Calculated properties

Q: What does RPBE give for theta-phase CuAl2, (101)[010] symmetric tilt GB, Si on Al site (one solute atom per 0.92 nm²) (remark: not checked against measurements; a lower structure of the clean boundary exists)?
A: The Rice-Wang change in the work of separation per solute atom (negative if embrittling) (solute at its most stable site on either fracture surface) is -0.30 eV.